Calculated properties

RuO2 in P42/mnm was studied in PBE, where its DOS near EF (about ±0.2 eV) equals 0.596 states/eV per atom.